{"compound": "Ba2IrO6(110) surface", "space_group": "Fm-3m, No. 225", "system": "11.4 Å thick layer", "method": "mBEEF", "density of electronic states g(E) within roughly 0.2 eV on either side of the Fermi level [states/eV per atom]": 0.798}
{"compound": "SrRuGa(101) surface", "space_group": "P4/nmm, No. 129", "system": "3.8 Å thick layer", "method": "HSE06", "density of electronic states g(E) within roughly 0.2 eV on either side of the Fermi level [states/eV per atom]": 0.318}
{"compound": "CuGaAl", "space_group": "P4/nmm", "system": "(100) surface, 16.3 Å film", "method": "optB88-vdW", "density of electronic states g(E) within roughly 0.2 eV on either side of the Fermi level [states/eV per atom]": 0.345}
{"compound": "Co5Pd3", "space_group": "P3m1", "system": "(11-20) surface, 6.5 Å film", "method": "r²SCAN", "density of electronic states g(E) within roughly 0.2 eV on either side of the Fermi level [states/eV per atom]": 0.788, "spin polarisation near the Fermi level [%]": -61.35, "largest local magnetic moment (spin contribution) [μ_B]": 2.205}